{"compound": "3C-SiC", "space_group": "F-43m", "system": "Pt on Si's site, 3C polytype, charge +1, spin 1/2, about C1 symmetry, nucleus: Si with 4 C at 1.86 to 1.88 Å, 3.12 Å from the atom with the most spin", "method": "PBEsol on HSE06 geometries", "remark": "the isotropic part lacks core polarization", "isotropic hyperfine interaction with the ²⁹Si nucleus [MHz]": 4.37, "anisotropic ²⁹Si hyperfine constant b (A∥ = a + 2b) [MHz]": 0.00}